Computed values

MS2 predicts that hexagonal VO (vanadium(II) oxide) (P6̄2m, No. 189) has a magnetic moment of 0.55 μ_B/atom. PBEsol+SOC predicts that Ba2MnZn2As2O2 (I4/mmm) has a magnetic moment of 0.53 μ_B/atom. rMS-RPBEl predicts that Sc2CoPd (P4/mmm) has a magnetic moment of 0.20 μ_B/atom. HSE03 predicts that monoclinic Rb₂NaCe₃S₆ (C2/m, No. 12) has a magnetic moment of 0.25 μ_B/atom. Experimentally, Fe3Si (Fm-3m) has a saturation moment per atom of 1.2 μB (DO3, extrapolated to 0 K). hybrid DFT (HSE06) predicts that cubic Fe₃Si (triiron silicide) (Fm3̄m, No. 225) has a magnetic moment of 2.07 μ_B/atom. HISS predicts that rhombohedral RuAg₄ (R3̄m, No. 166) has a magnetic moment of 0.43 μ_B/atom. PBEsol+SOC gives tetragonal GdSc₄ (I4/mmm, No. 139) a magnetic moment of 0.00 μ_B/atom. DFT (r2SCAN) predicts that tetragonal Ta₃Cr (P4/mmm, No. 123) (constrained to the Ta₃W lattice) (remark: doubtful: the cells may be in different spin or electronic states, so their differences needn't come from the stated change) has a magnetic moment of 0.40 μ_B/atom.